Computed values

formula, symmetry, case, method, remark, result
ordered Sn₀.₃Ge₀.₁Si₀.₆, "Cm, #8", "neutral Ge on the Si site (GeSi) (site 1 of 6), 30-atom cell, chemical potentials of the pure elements", SevenNet-l3i5 (machine-learned potential), -, formation energy -0.3 eV
BaCaZn, -, "thin (110)-oriented layer, ca. 11 Å thick, outermost barium exchanged for lanthanum", r2SCAN meta-GGA, -, density of states within about 0.2 eV of the Fermi level 1.043 states/eV per atom
ZrNbGa, "I4/mmm, #139", "(100) face, 7.6 Å slab", GGA-PBEsol, -, density of states within about 0.2 eV of the Fermi level 1.026 states/eV per atom
AuCu, "I4₁/amd, #141", "(100) face, 11.3 Å slab", GGA-PBEsol, doubtful, density of states within about 0.2 eV of the Fermi level 0.361 states/eV per atom
ordered Ba₀.₅Sr₀.₅AgP, "P-3m1, #164", "Ge at the P position (GeP), substitution level 1/8", EV93, "doubtful: the moment doesn't fit the electron count, so bands are partly filled on this k-mesh", net spin moment of the cell 0.527 μB; largest spin moment on one atom 0.078 μB
ScOsGe, "P-62m, #189", "neutral Os on the Ge site (OsGe) (next to 6 Os and 3 Sc), supercell size: 27 atoms", r2SCAN meta-GGA, -, mean outward shift of the defect site's first shell of neighbours 0.029 Å; largest shift of a host atom 0.175 Å
Ti₆CBi₂, "I4/mmm, #139", "(101) face, 19.4 Å slab", GGA-PBEsol, -, mean distance to the nearest neighbour 2.295 Å; distance between the film's outermost nuclei 17.57 Å; shortest distance between two atoms 2.042 Å
PtCu₅Zn₆, "Immm, #71", "(001) face, 5.7 Å slab", HSE06 hybrid DFT, -, density of states within about 0.2 eV of the Fermi level 0.259 states/eV per atom
MgTi₅N₆, "C2/m, #12", -, GGA-PBEsol, -, volume 9 Å³/atom
ScZnIn, "P6₃mc, #186", -, GGA-PBEsol, -, elastic constant C33 121.1 GPa; elastic constant C44 63.53 GPa; Poisson's ratio (Hill average) 0.219; longitudinal speed of sound in a polycrystal 4.901 km/s; transverse speed of sound in a polycrystal 2.940 km/s; elastic Debye temperature 359.8 K
cubic KTaO₃, -, "Sn at the Ta position (SnTa), substitution level 1/8", r2SCAN meta-GGA, doubtful, net spin moment of the cell 0.332 μB; largest spin moment on one atom 0.032 μB
Cr₂Co₅Ir, "I4/mmm, #139", -, BLYP, doubtful: it includes the strain energy of another functional's geometry, formation energy 0.1 eV/atom